Compound, System, Functional, Remark, Result
gas-phase reaction InMe2Cl + HF → InMe2F + HCl, -, CCSD(T)//PBE0-D3(BJ), not checked against measurements, reaction enthalpy at 298 K 50.6 kJ/mol
gas-phase reaction Ti(N(CH3)2)4 → Ti(CH3NCH2)(N(CH3)2)2 + HN(CH3)2, -, optB88-vdW//PBE0-D3(BJ), not checked against measurements, reaction enthalpy at 298 K 215.3 kJ/mol
gas-phase reaction WOBr → WO + Br, -, ωB97M-V//PBE0-D3(BJ), not checked against measurements; spin-orbit coupling is treated only roughly; a ground state's spin is unsure, reaction enthalpy at 298 K 362.1 kJ/mol
"YCl₃ + SiH₃ → YCl₂ + SiH₃Cl (abstraction, gas phase)", -, r2SCAN-D4//ωB97X-D3(BJ), the same calculation in ωB97M-V missed its lab check on transition metals' reaction enthalpies, enthalpy of reaction at 298 K 69.4 kJ/mol
gas-phase reaction AlH2I → AlH + HI, -, RPBE//PBE0-D3(BJ), the same calculation in ωB97M-V missed its lab check, reaction enthalpy at 298 K 242.4 kJ/mol
the gas-phase reaction MoOCl4 → MoCl4 + O, -, r2SCAN-D4//PBE0-D3(BJ), not checked against measurements, reaction enthalpy at 298 K 487.4 kJ/mol
gas-phase reaction H2O + SiH(NH2)3 → H2 + Si(OH)(NH2)3, second reactant: a molecular model of a hydride on nitride; surface modeled: silicon nitride, PW6B95-D3(BJ)//ωB97X-D3(BJ), not checked against measurements, enthalpy of reaction at 298 K -107.2 kJ/mol
gas-phase reaction Al(CH3CH(CH2)CH3)Br2 → AlBr2 + CH3CH(CH2)CH3, -, rev-vdW-DF2//PBE0-D3(BJ), not checked against measurements, reaction enthalpy at 298 K 303.2 kJ/mol
gas-phase reaction HfCl4 + Si(NH2)3 → HfCl3 + SiCl(NH2)3, "second reactant: a molecular model of a K centre, which is a threefold Si with an unpaired electron; surface modeled: silicon nitride", PBE0-D3(BJ)//ωB97X-D3(BJ), "not checked against measurements; the pair has a much lower bound form, so the molecule may stay on the site instead; strong spin-orbit coupling is left out", enthalpy of reaction at 298 K 4.5 kJ/mol
the gas-phase reaction RhF3 → RhF2 + F, -, rev-vdW-DF2//PBE0-D3(BJ), not checked against measurements, reaction enthalpy at 298 K 321.4 kJ/mol
ligand-exchange pathway from MoBr₄ + BH₃ to MoHBr₃ + BH₂Br in the gas phase, -, PW6B95-D3(BJ)//ωB97X-D3(BJ), not checked against measurements, enthalpy of reaction at 298 K 33.4 kJ/mol
the gas-phase silylation PtCl2(CO)2 + SiH2Cl2 → Pt(SiHCl2)Cl(CO)2 + HCl, -, ωB97M-V//ωB97X-D3(BJ), not checked against measurements, enthalpy of reaction at 298 K -37.8 kJ/mol; reaction free energy ΔG at 100 °C and 1 bar -33.6 kJ/mol; reaction free energy ΔG at 200 °C and 1 bar -31.9 kJ/mol; reaction free energy ΔG at 300 °C and 1 bar -30.2 kJ/mol; reaction free energy ΔG at 400 °C and 1 bar -28.4 kJ/mol
gas-phase reaction TeH(nPr) → TeH2 + propene, -, ωB97M(2)//PBE0-D3(BJ), not checked against measurements, reaction enthalpy at 298 K 85.4 kJ/mol
ligand-exchange pathway from HfI₄ + BH₃ to HfHI₃ + BH₂I in the gas phase, -, PW6B95-D3(BJ)//ωB97X-D3(BJ), not checked against measurements, enthalpy of reaction at 298 K 118.8 kJ/mol
silylation channel of the gas-phase Al(CH₃)₃ + SiH₄ reaction leading to Al(SiH₃)(CH₃)₂ + CH₄, -, r2SCAN-D4//ωB97X-D3(BJ), not checked against measurements, enthalpy of reaction at 298 K -6.5 kJ/mol
the gas-phase reaction WCl5 + Si(NH2)4 → W(NHSi(NH2)3)Cl4 + HCl, second reactant: a molecular model of an amino group; surface modeled: silicon nitride, r2SCAN-D4//ωB97X-D3(BJ), "not checked against measurements; the new group bends back onto the metal, which a surface may not allow; strong spin-orbit coupling is left out", enthalpy of reaction at 298 K -64.9 kJ/mol
gas-phase reaction SnMe3(NMe2) → SnHMe3 + MeN=CH2, -, CCSD(T)//PBE0-D3(BJ), not checked against measurements, reaction enthalpy at 298 K 90.6 kJ/mol
the gas-phase reaction Ga(iPr-amd) + H2O → Ga(OH) + HiPr-amd, "iPr-amd: N,N'-diisopropylacetamidinato", r2SCAN-D4//PBE0-D3(BJ), not checked against measurements, reaction enthalpy at 298 K -6.7 kJ/mol
gas-phase reaction C6H5NH2 + SiH(OSiH3)3 → H2 + Si(OSiH3)3(NHC6H5), second reactant: a molecular model of a hydride; surface modeled: silica, r2SCAN-D4//ωB97X-D3(BJ), not checked against measurements, enthalpy of reaction at 298 K -76.1 kJ/mol
"H + RuCl₄ → HCl + RuCl₃ (abstraction, gas phase)", -, CCSD(T)//ωB97X-D3(BJ), the same calculation in ωB97M-V missed its lab check on transition metals' reaction enthalpies; a ground state's spin is unsure, enthalpy of reaction at 298 K -202.9 kJ/mol
gas-phase reaction SnCl3(OEt) → SnCl3(OH) + C2H4, -, ωB97M-V//PBE0-D3(BJ), not checked against measurements, reaction enthalpy at 298 K 59.2 kJ/mol; ΔGr at 298 K and 1 bar 8 kJ/mol; ΔGr at 500 K and 1 bar -28 kJ/mol; ΔGr at 700 K and 1 bar -64 kJ/mol
ligand-exchange pathway from AlH(CH₃)₂ + AlI₃ to Al(CH₃)₂I + AlHI₂ in the gas phase, -, PBE0-D3(BJ)//ωB97X-D3(BJ), not checked against measurements, enthalpy of reaction at 298 K -21.3 kJ/mol
gas-phase ligand exchange Al(CH3)2Cl + Al(CH3)2Cl → Al(CH3)Cl2 + Al(CH3)3, -, ωB97M-V//ωB97X-D3(BJ), not checked against measurements, enthalpy of reaction at 298 K 17.8 kJ/mol; reaction free energy ΔG at 100 °C and 1 bar 21.2 kJ/mol; reaction free energy ΔG at 200 °C and 1 bar 22.1 kJ/mol; reaction free energy ΔG at 300 °C and 1 bar 23.0 kJ/mol; reaction free energy ΔG at 400 °C and 1 bar 23.8 kJ/mol
gas-phase reaction InMe2(OiPr) + H2O → InMe(OH)(OiPr) + CH4, -, CCSD(T)//PBE0-D3(BJ), not checked against measurements, reaction enthalpy at 298 K -52.1 kJ/mol
gas-phase reaction SiI3OH → SiI2O + HI, -, r2SCAN-D4//PBE0-D3(BJ), not checked against measurements, reaction enthalpy at 298 K 236.5 kJ/mol
silylation channel of the gas-phase MoO₂F₂ + SiH₄ reaction leading to MoO₂(SiH₃)F + HF, -, CCSD(T)//ωB97X-D3(BJ), "not checked against measurements; a species has a lower, rearranged form", enthalpy of reaction at 298 K 101.5 kJ/mol
gas-phase reaction cyclo[C(CH(CH3)2)CH2CH2C(CH3)CHCH] → cyclo[C(C(CH2)(CH3))CH2CH2C(CH3)CHCH] + H2, -, ωB97M(2)//PBE0-D3(BJ), not checked against measurements, reaction enthalpy at 298 K 111.9 kJ/mol
gas-phase reaction SnBr4 + H2O → SnBr3(OH) + HBr, -, ωB97M-V//PBE0-D3(BJ), not checked against measurements, reaction enthalpy at 298 K 70.9 kJ/mol; ΔGr at 298 K and 1 bar 61 kJ/mol; ΔGr at 500 K and 1 bar 54 kJ/mol; ΔGr at 700 K and 1 bar 46 kJ/mol
ligand-exchange pathway from WBr₅ + BH₃ to WHBr₄ + BH₂Br in the gas phase, -, ωB97M-V//ωB97X-D3(BJ), not checked against measurements; strong spin-orbit coupling is left out, enthalpy of reaction at 298 K -18.4 kJ/mol; reaction free energy ΔG at 100 °C and 1 bar -27.6 kJ/mol; reaction free energy ΔG at 200 °C and 1 bar -29.8 kJ/mol; reaction free energy ΔG at 300 °C and 1 bar -31.9 kJ/mol; reaction free energy ΔG at 400 °C and 1 bar -33.9 kJ/mol
gas-phase reaction SiBr(CH3)3 → SiBr(CH3)2 + CH3, -, ωB97M(2)//PBE0-D3(BJ), not checked against measurements, reaction enthalpy at 298 K 392.8 kJ/mol
gas-phase reaction MoO2HF → MoO2 + HF, -, ωB97M(2)//PBE0-D3(BJ), not checked against measurements, reaction enthalpy at 298 K 310.6 kJ/mol
gas-phase conversion of Nb(CH₃)₃Cl₂ to Nb(CH₃)₂Cl₃ via protonolysis by HCl with release of CH₄, -, PBE0-D3(BJ)//ωB97X-D3(BJ), the same calculation in ωB97M-V missed its lab check on transition metals' reaction enthalpies, enthalpy of reaction at 298 K -152.1 kJ/mol